First-principles data

| Formula | Space group | System | Theory | Result |
|---|---|---|---|---|
| InCrCl$_6$ | C2 | - | r²SCAN+U+rVV10 | rms displacement along one axis at 298 K (In) 0.125 Å; rms displacement along one axis at 298 K (Cr) 0.116 Å; rms displacement along one axis at 298 K (Cl) 0.137 Å |
| pyrite-type zinc diselenide | - | temperature: 300 K | r2SCAN | cubic forces at classical thermal displacements percent of harmonic 19; four phonon percent of heat carrying phonons scattering 12; tunnelling percent of conductivity 21 |
| BaSr$_2$RhO$_5$ | Immm | - | r2SCAN | rms displacement at 298 K (Rh, a) 0.053 Å; rms displacement at 298 K (Rh, b) 0.060 Å; rms displacement at 298 K (Rh, c) 0.055 Å; rms displacement at 298 K (O, a) 0.090 Å; rms displacement at 298 K (O, b) 0.103 Å; rms displacement at 298 K (O, c) 0.082 Å |
| LaV$_3$O$_9$ | P2$_1$/m | - | r2SCAN | highest phonon frequency 1031 cm-1; highest longitudinal phonon frequency at gamma 1031 cm-1; mean phonon frequency 402 cm-1; Debye temperature of the mean phonon frequency 770 K; widest phonon gap 62 cm-1; zero point energy 74.7 meV/atom |
| Ni$_2$GeF$_8$ | C2/m | - | r²SCAN+U and HSE06 | static dielectric constant 5.5 |
| AgCu$_2$PS$_4$ | I$\bar{4}$2m | - | r2SCAN | highest polar longitudinal frequency 506 cm-1 |
| CaMgNiH4 | P213 | electrons | HSE06 with spin–orbit coupling | highest power factor over relaxation time (300 K) 23 ×10¹⁰ W/(m K² s); highest power factor over relaxation time (600 K) 44 ×10¹⁰ W/(m K² s); highest power factor over relaxation time (900 K) 54 ×10¹⁰ W/(m K² s) |
| La$_2$OSeF$_2$ | P6$_3$/m | temperature: 300 K | r2SCAN | frequency below which heat is carried in 100 nm grains (50%) 67 cm-1; frequency below which heat is carried in 100 nm grains (90%) 139 cm-1 |